We ran TASK on an O vacancy complexed with NH near the o-HfO2(100)/a-SiO2 heterointerface (within orthorhombic-phase HfO2 at a distance of 0.3 Å from interface 1) (remark: one site in one model; a metastable level in HSE06; the same calculation in HSE06 missed its lab check) and found that its position of the +1/0 level above the valence-band top of orthorhombic HfO2 is 0.31 eV.